Computed values

Task: estimate the DFT (r2SCAN) result for V4Zn5 (space group I4/mmm).
Answer: total magnetic moment per atom 0.00 μ_B/atom

Task: estimate the r2SCAN+U result for rhombohedral CeCs2Ge2O6 (space group R-3m).
Answer: Ge 4s PDOS per atom integrated over occupied states 0.8, occupied Ge 4s band center relative to the valence band maximum -7.04 eV, Ge 4p PDOS per atom integrated over occupied states 1.4, occupied Ge 4p band center relative to the valence band maximum -3.86 eV, O 2p PDOS per atom integrated over occupied states 4.9 and occupied O 2p band center relative to the valence band maximum -2.31 eV

Q: What does DFT (r2SCAN) give for orthorhombic In3Zn2Ti7 (space group Fmmm)?
A: The shear modulus μ is 47.1 GPa, the Young's modulus (Y) is 123 GPa, the transverse contraction ratio is 0.30, the ρ_calc is 6.29 g/cm3, the modulus of hydrostatic compression is 102 GPa and the universal anisotropy factor AU is 3.7.

Task: estimate the r2SCAN+rVV10 result for telluronevskite (Bi3TeSe2) (space group P-3m1).
Answer: Bi-6s N(EF) per eV per Bi atom 0.002, Bi-6p N(EF) per eV per Bi atom 0.078, Te-5s N(EF) per eV per Te atom 0.001, Te-5p N(EF) per eV per Te atom 0.018 and Se-4p N(EF) per eV per Se atom 0.007

Q: What does DFT (r2SCAN) give for tetragonal Sn2MgSrLi (space group I-4m2)?
A: The ρλ along the worst axis is 34.4 ×10⁻¹⁶ Ω m².

Task: estimate the r2SCAN+U result for monoclinic UCaGe2O7 (space group C2).
Answer: density of states effective mass for electrons 13 m₀, conduction band effective density of states Nc at 300 K 1.1e+21 cm⁻³, gap to the next-higher conduction band in the same spin channel 0.02 eV, spin splitting between the conduction band edges 0.31 eV, effective mass (holes) 24 m₀ and hole DOS effective mass 10 m₀

Task: estimate the DFT (r2SCAN) result for orthorhombic ZrMnMgS4 (space group Imma).
Answer: effective electron mass in the b direction 0.39 m₀, me*[100] 0.53 m₀ and electron mass parallel to the c-axis 2.5 m₀

Task: estimate the DFT (r2SCAN) result for TiMo2 (space group I4/mmm).
Answer: electric field gradient Vzz at Ti -0.52 ×10²¹ V/m², Ti quadrupolar asymmetry parameter ηQ 0.00, modulus of the titanium nuclear quadrupole coupling e²Qq/h 3.11 MHz, highest pure quadrupole resonance frequency of titanium 0.667 MHz and electric field gradient Vzz at Mo 0.04 ×10²¹ V/m²